Calculated properties

With r2SCAN, we obtain for the (110) surface of CaLa5 [P4/mmm] (5.1 Å film) an electron work function of 2.75 eV.
With N12, we obtain for the trigonal In6N3PAs2(10-10) surface [P31m] (17.3 Å slab) an electron work function of 4.20 eV.
With HSE06, we obtain for the (100) surface of LaAu2Ag2 [I4/mmm] (10.0 Å film) an electron work function of 3.48 eV.
Calculations on an isolated sheet of Ta2Mo3S10 with r2SCAN yield an electron work function of 6.03 eV.
Calculations on the (11-20) surface of ScPt4Al3 [R-3m] (8.6 Å film) with HSE12s yield an electron work function of 4.74 eV.
With PBEsol, we obtain for the (0001) surface of In2Te3 [R-3c] (13.3 Å film) (remark: doubtful) an electron work function of 5.49 eV.
Calculations on the tetragonal ZnAl3(110) surface [P4/mmm] (10.0 Å slab) with r²SCAN+D3(BJ)-ATM yield an electron work function of 4.42 eV.
With PBEsol, we obtain for the orthorhombic Hf3Zr2Mn(100) surface [Cmmm] (4.9 Å slab) an electron work function of 3.80 eV.
With optPBE-vdW, we obtain for the rhombohedral SrNiCuSi(11-20) surface [R3m] (8.1 Å slab) an electron work function of 3.51 eV.
With r2SCAN, we obtain for the monoclinic FeCo4Ge(100) surface [C2/m] (14.9 Å slab) an electron work function of 4.26 eV.
Calculations on substitutional Bi on the Ca site in a sheet of CaMgSbI (1/8 substitution) with sX-LDA (remark: doubtful) yield an electron work function of 4.58 eV.
Calculations on the (010) face of orthorhombic CrAs2 (chromium diarsenide) [Cmc21] (22.7 Å slab) with r2SCAN yield an electron work function of 4.95 eV.